First-principles data

When the rhombohedral B2NP (11-20) surface (R3m, no. 160) (slab thickness = 7.2 Å) is calculated with HSE06, the electron affinity is 4.41 eV.